Calculated properties

Calculations on a (010) slab of Fe1 Sb2 (space group #58) (12.9 Å thick) with DFT (PBEsol) (remark: doubtful) yield a density of states within about 0.2 eV of the Fermi level of 0.755 states/eV per atom, a spin polarisation near the Fermi level of -15.38 % and a largest spin moment on one atom of 1.714 μB.

With DFT-LDA, we obtain for a (100) slab of As2 Ga5 P3 (space group #44) (7.8 Å thick) an electron affinity of 4.2 eV.

With sX-LDA, we obtain for LiTlSe2 (space group I-42d) a computed band gap of 1.4 eV.

With SCAN+rVV10, we obtain for Pt substituting for Au in AuNiSb (space group F-43m) (1 in 8) (remark: doubtful: the cell isn't fully relaxed) a density of states within about 0.4 eV of the Fermi level of 0.529 states/eV per atom.

Calculations on a neutral Ca self-interstitial (Ca_i) in Ca3 In12 Mg1 (space group #123) (32-atom supercell, referenced to the pure elements) with DFT (PBEsol) yield a formation energy of 0.4 eV.

Calculations on a (001) slab of Au2 Cu5 Pd4 (space group #12) (11.6 Å thick) with r2SCAN meta-GGA yield a mean distance to the nearest neighbour of 2.594 Å, a distance between the film's outermost nuclei of 10.94 Å and a shortest distance between two atoms of 2.537 Å.

Calculations on Au4 Ge1 Sr5 (space group #123) with r²SCAN+SOC yield a computed band gap of 0.0 eV.

With HSE06 hybrid DFT, we obtain for a (11-20) slab of Mo3 Ni1 Ru2 (space group #187) (4.1 Å thick) a computed band gap of 0.0 eV.

With MACE-MPA-0 (machine-learned potential), we obtain for CsRbSc2S4 (space group Pm) an energy of mixing from CsScS2 and RbScS2 in the R3m structure of 4.654 meV/atom.

Calculations on a (010) slab of Al1 As5 B2 Ga2 (space group #8) (3.7 Å thick) with HSE06 hybrid DFT yield a surface energy of 0.6 J/m2.

With DFT (PBEsol), we obtain for a thin (100)-oriented layer of Ni3 Ru4 (around 8 Å thick, {221} surface in the parent cubic setting, substitutional Rh on the outermost Ru sites) a mean distance to the nearest neighbour of 2.482 Å, a height between the outermost atoms of 7.699 Å and a distance from a replaced site to the nearest atom of the rest of the film of 2.446 Å.

Calculations on a (11-20) slab of Co1 Ga4 La1 Rh2 (space group #166) (10.4 Å thick) with HSE06 hybrid DFT yield a computed band gap of 0.0 eV.

Calculations on a (101) slab of In1 S4 Sc8 (space group #87) (3.4 Å thick) with BLYP (remark: doubtful: it includes the strain energy of another functional's geometry) yield a surface energy of 0.9 J/m2.

Calculations on a neutral Ru-on-Pt antisite in Ru5Pt (space group P-62m) (36-atom cell) with r²SCAN+SOC yield a density of states within about 0.4 eV of the Fermi level of 0.870 states/eV per atom.

With PBEsol+DMFT, we obtain for LiTiPtGa (space group P4/nmm) a largest lasting moment of a d shell in the paramagnet of 0.102 μB, a largest instantaneous moment of a d shell of 1.605 μB and a mass enhancement of the quasiparticles of 1.137.

With N12, we obtain for neutral antisite Pt on the Sc sublattice (Pt_Sc) in Al3 Pt4 Sc1 (space group #166) (32-atom supercell, referenced to the pure elements) (remark: doubtful: it includes the strain energy of another functional's geometry) a formation energy of 1.8 eV.

With PET-OMAD-S (machine-learned potential), we obtain for Hf4Ti3CN6 (space group R3m) an elastic constant C44 of 193.0 GPa and a Poisson's ratio (Hill average) of 0.238.

With HSEsol+SOC, we obtain for the (010) surface of K4ThO4 (space group C2/m) (7.5 Å film) a computed smallest direct gap of 2.338 eV.

With BLYP, we obtain for Nb1 Pd2 (space group #71) (remark: doubtful: it includes the strain energy of another functional's geometry) a formation energy of -0.4 eV/atom.

With DFT (PBEsol), we obtain for a (110) slab of Fe1 Ni5 (space group #123) (5.2 Å thick) a density of states within about 0.2 eV of the Fermi level of 1.493 states/eV per atom, a spin polarisation near the Fermi level of -64.79 % and a largest spin moment on one atom of 3.025 μB.

Calculations on neutral antisite Rh on the Y sublattice (Rh_Y) in Ga6 Rh1 Y2 (space group #147) (simulation box of 27 atoms) with optB88-vdW yield a density of states within about 0.4 eV of the Fermi level of 0.479 states/eV per atom.

Calculations on a neutral As vacancy (site 2 of 2) in Ga2Al2As3Sb (space group Cmm2) (32-atom cell, from the pure elements) with DFT-LDA (remark: doubtful: it includes the strain energy of another functional's geometry) yield a formation energy of 3.5 eV.

With PET-OMAD-S (machine-learned potential), we obtain for a (11-20) slab of Ag4 Al3 (space group #160) (4.4 Å thick) a surface energy of 1.2 J/m2.

With MS-PBEl, we obtain for Ag1 Ca6 Cu14 Mg1 Zn2 (space group #160) a computed band gap of 0.0 eV.